| Crystal | Symmetry | Method | Remark | Alloy formation enthalpy from the P4/mmm parent compounds Cu2RhAl3 and Cu2RhTi3 [meV per atom] |
|---|---|---|---|---|
| Cu4Rh2Ti5Al | I4mm | MACE-MPA-0 (machine-learned potential) | doubtful: the cell and its end members may not have kept one structure | -32.53 |